KPtCu (space group Imma) by r²SCAN+rVV10 → heat of formation -0.04 eV/atom